Simulation summary

3C-SiC (F-43m), V_Si, net charge +2 per defect, number density 1 x 10^20/cm^3, scattering by free charge carriers excluded / PBEsol (partly with r2SCAN force constants) + T-matrix and Boltzmann transport (remark: the same calculation in r2SCAN missed its lab check on dopants that give free carriers; the defect's scattering is probably a little low; may not be converged in the phonon mesh; the change in the bonds probably reaches beyond the atoms calculated; rough, as its electronic state depends on the k-points; a lower structure may have been missed; this charge state may not be the stable one; sensitive to a small gap between the defect's levels) / relative decrease in lattice thermal conductivity κL at 300 K 65 % / 1/κ_defective − 1/κ_pristine at 300 K 3.9 m K/kW
C (Fd-3m), interstitial Fe, neutral, 2 unpaired electrons, 1e20 defects/cm³ / HSE06 (partly with r2SCAN force constants) + T-matrix and Boltzmann transport (remark: the same calculation in r2SCAN missed its lab check; leaves out scattering by the defect's spin or reorientation; from a small supercell, whose images affect the defect strongly) / relative decrease in lattice thermal conductivity κL at 300 K 84 % / 1/κ_defective − 1/κ_pristine at 300 K 2.0 m K/kW
cubic BAs (F-43m), Ga on B's site, neutral, 1e20 defects/cm³ / PBEsol (partly with r2SCAN force constants) + T-matrix and Boltzmann transport (remark: the same calculation in r2SCAN missed its lab check) / relative decrease in lattice thermal conductivity κL at 300 K 86 % / 1/κ_defective − 1/κ_pristine at 300 K 4.9 m K/kW
AlN, Ba at the Al position (BaAl), charge state -1, free-carrier scattering neglected, defect concentration 1 × 10²⁰ cm⁻³, directionally averaged / PBEsol (partly with r2SCAN force constants) + T-matrix and Boltzmann transport (remark: the same calculation in r2SCAN missed its lab check on dopants that give free carriers; the defect's scattering is probably a little low; from a small supercell, whose images affect the defect strongly) / relative decrease in lattice thermal conductivity κL at 300 K 71 % / 1/κ_defective − 1/κ_pristine at 300 K 7.7 m K/kW
Si, substitutional Ru (RuSi), N_defect = 1E+20 cm-3, zero defect charge / r2SCAN + T-matrix and Boltzmann transport (remark: this method missed its lab check) / relative decrease in lattice thermal conductivity κL at 300 K 51 % / 1/κ_defective − 1/κ_pristine at 300 K 6.4 m K/kW
α-Al2O3, Si at the Al position (SiAl), charge state +1, free-carrier scattering neglected, defect concentration 1 × 10²⁰ cm⁻³, directionally averaged / PBEsol (partly with r2SCAN force constants) + T-matrix and Boltzmann transport (remark: the same calculation in r2SCAN missed its lab check on dopants that give free carriers; the defect's scattering is probably a little low) / relative decrease in lattice thermal conductivity κL at 300 K 3.5 % / 1/κ_defective − 1/κ_pristine at 300 K 0.99 m K/kW
GaN, Cu at the Ga position (CuGa), orientation-averaged, 1E20 defects/cm3, defect charge -1 e, 1 unpaired e⁻, free-carrier scattering not included / HSE06 (partly with r2SCAN force constants) + T-matrix and Boltzmann transport (remark: the same calculation in r2SCAN missed its lab check on dopants that give free carriers; the defect's scattering is probably a little low; leaves out scattering by the defect's spin or reorientation) / relative decrease in lattice thermal conductivity κL at 300 K 67 % / 1/κ_defective − 1/κ_pristine at 300 K 8.7 m K/kW
zinc-blende InP (F-43m), interstitial Li, charge +1, no free-carrier scattering, 1e20 defects/cm³ / r2SCAN + T-matrix and Boltzmann transport (remark: this method missed its lab check on dopants that give free carriers; the defect's scattering is probably a little low) / relative decrease in lattice thermal conductivity κL at 300 K 34 % / 1/κ_defective − 1/κ_pristine at 300 K 7.9 m K/kW
MgO, Co at the Mg position (CoMg), net charge +1 per defect, number density 1 x 10^20/cm^3, scattering by free charge carriers excluded / PBEsol (partly with r2SCAN force constants) + T-matrix and Boltzmann transport (remark: the same calculation in r2SCAN missed its lab check on dopants that give free carriers; the defect's scattering is probably a little low) / relative decrease in lattice thermal conductivity κL at 300 K 14 % / 1/κ_defective − 1/κ_pristine at 300 K 3.1 m K/kW